First-principles data

## Ni in #225, step running along the [010] direction on the (100) facet, non-reconstructed (501) vicinal slab, 1 ML step height, 8.7 Å terrace width
RPBE on rescaled PBEsol geometries results
remark: the same calculation in r2SCAN+rVV10 missed its lab check
step formation energy per period: 315 meV
step formation energy per length: 88.5 meV/Å

## Co in #194, step running along the [0001] direction on the (10-10) facet, (6-1-50) vicinal slab, no reconstruction, step height 1 layer, terrace width 13.5 Å, short first interlayer spacing on the terrace, lowest-energy step-edge termination (PBEsol), minimum coordination number 7 at Co
RPBE on rescaled PBEsol geometries results
remark: the same calculation in r2SCAN+rVV10 missed its lab check
step formation energy per period: 486 meV
step formation energy per length: 119.4 meV/Å